Si3GeC2 in Cm
functional: revPBE
remark: doubtful
density of electronic states g(E) within roughly 0.4 eV on either side of the Fermi level: 0.159 states/eV per atom

tetragonal LuSiTi in No. 129, Oᵢ[0], supercell of 24 atoms
functional: r2SCAN+D3(BJ)
density of electronic states g(E) within roughly 0.4 eV on either side of the Fermi level: 0.706 states/eV per atom

trigonal MoS₂Se₂Ti in No. 156
functional: GFN1-xTB (tight binding)
remark: doubtful: it relaxed to a cell whose proportions differ from the given one's by over 8%
density of electronic states g(E) within roughly 0.4 eV on either side of the Fermi level: 0.517 states/eV per atom

orthorhombic NbSi₄Ti in No. 22, Zr_Ti, doped with 25% zirconium
functional: DFT (r2SCAN)
density of electronic states g(E) within roughly 0.4 eV on either side of the Fermi level: 0.263 states/eV per atom